crystal & case & functional & result \\
\hline
hydroxylated monoclinic ZrO2(-111), with 4.5 bridging OH per nm² & reaction HfCpCl3 → Hf(C5H5)Cl2* + Cl* (HfCpCl3 = trichloro(cyclopentadienyl)hafnium), 1.33 nm² cell & r²SCAN+rVV10 & Hf-O distance at the transition state (a bond that the reaction forms) 2.08 Å; Cl-Zr distance at the transition state (a bond that the reaction forms) 2.70 Å; Hf-Cl distance at the transition state (a bond that the reaction breaks) 3.62 Å; lower bound on the transition state's imaginary frequency 58 cm-1 \\
alpha-cristobalite SiO$_2$ (101) surface, single silanol coverage 4.9 /nm² & reaction O-SiMe3* + HfCl4 → O-HfCl3* + SiMe3Cl (inhibitor's displacement; following O-H* + SiMe3(NMe2) → O-SiMe3* + HNMe2; the grafted Si is bonded to one O of the surface), 1.63 nm² cell & r²SCAN+rVV10 & Hf-O distance at the transition state (a bond that the reaction forms) 2.17 Å; Si-Cl distance at the transition state (a bond that the reaction forms) 2.73 Å; Si-O distance at the transition state (a bond that the reaction breaks) 2.48 Å; Hf-Cl distance at the transition state (a bond that the reaction breaks) 2.43 Å; lower bound on the transition state's imaginary frequency 158 cm-1 \\